Computed values

At the r2SCAN ΔSCF on r2SCAN+rVV10 geometries level, a Br atom (bonded to Hf, and to 2 Mo of the surface; one of 2 alike) of intact adsorbed HfBr4 on Mo(110)-(2×1) with 0.5 ML of O in threefold hollow sites (at a coverage of 0.89/nm²) (remark: its lab check passed, but had no case like this; partly dissociated, with a bond stretched by over 18%) shows a BE(Br 3d5/2) relative to the Fermi edge with single-line experimental calibration of 68.95 eV.
At the HSE06 ΔSCF on r2SCAN+rVV10 geometries level, a Br atom (bonded to Si of the surface) of reacted HBr (split into Br (on Si) and H (on N)) on bare (0001) β-Si₃N₄ (at a coverage of 0.67/nm²) (remark: its lab check passed, but had no case like this; the surface is metastable, as it has a lower form; other products may be lower) shows an EB(Br 3d5/2) (adsorbate-free surface E_vac = 0, calibrated to one experimental line) of 74.99 eV.